When pyridine adsorbed on fluorinated monoclinic ZrO2(-111), with 18.0 F per nm² (adsorbed as the whole molecule, 0.75 per square nanometre) is calculated with r2SCAN+rVV10 (remark: the surface is metastable, as it has a lower form; a bond of the surface opens), the shortest bond from adsorbate N to surface Zr is 2.43 Å.